Simulation summary

Zr₂Al₃ (P4/m), (110)-oriented surface, 4.7 Å film; r²SCAN+D3(BJ); near-Fermi-level density of states (DOS, window half-width ≈ 0.2 eV): 0.980 states/eV per atom
LaYBi (I4/mmm); SOGGA; near-Fermi-level density of states (DOS, window half-width ≈ 0.2 eV): 1.049 states/eV per atom
LuNiAl2 (Cmcm), (001) surface, 6.8 Å film; BLYP; near-Fermi-level density of states (DOS, window half-width ≈ 0.2 eV): 0.767 states/eV per atom
Hf₃Ta₂S₂Se₈ (Cm), nanosheet, 2 layers; SG4; near-Fermi-level density of states (DOS, window half-width ≈ 0.2 eV): 0.365 states/eV per atom